Na4ThSe4 (C2/m) / r2SCAN+rVV10 / mean Bader basin volume V_Bader of Na: 10.4 Å³ / mean Bader basin volume V_Bader of Th: 22.2 Å³ / mean Bader basin volume V_Bader of Se: 44.5 Å³
Cs7NbIn3As5 (P-1) / r2SCAN+rVV10 shifted to the HSE06 gap / n (λ = 589 nm, E at 41° to b): 3.00 / n (λ = 589 nm, E at 40° to c): 3.13 / RI at 589 nm (vibration direction 43° from a): 3.72
LiCuPuS3 (P21/m) / HSE06 hybrid DFT / calculated direct gap Eg^dir: 0.35 eV
TiTaRh2 (P4/mmm) / r2SCAN meta-GGA / mean atoms-in-molecules (AIM) charge on Ti: 1.38 e / mean atoms-in-molecules (AIM) charge on Ta: 1.11 e / mean atoms-in-molecules (AIM) charge on Rh: -1.25 e
BaZnAl3 (I4mm) / r2SCAN meta-GGA / average volume per atom: 22.7 Å³/atom
K2CaMgBi2 (P-4m2) / r2SCAN + spin-orbit coupling / r²SCAN bandgap including SOC: 0.71 eV
K2LiAgF6 (Fm-3m) / HSE06 hybrid DFT / calculated energy band gap: 2.68 eV
Mg3Ni2CuIn3 (P-62m) / r2SCAN meta-GGA / mean Bader basin volume V_Bader of Mg: 6.0 Å³ / mean Bader basin volume V_Bader of Ni: 18.9 Å³ / mean Bader basin volume V_Bader of Cu: 24.4 Å³ / mean Bader basin volume V_Bader of In: 24.1 Å³